| compound | symmetry | case | theory | remark | result |
|---|---|---|---|---|---|
| Pt2Nb2S4Te3Se | - | sheet | DFT (PBEsol) | doubtful | workfunction 4.56 eV |
| orthorhombic Ge2SnSiO8 | Immm | -2.4% biaxial strain in (010), no Poisson relaxation | DFT (PBEsol) | - | mean distance to the closest neighbouring atom 1.822 Å; smallest first-neighbour distance of tin 1.951 Å; d_max from Sn to its first coordination shell 2.003 Å |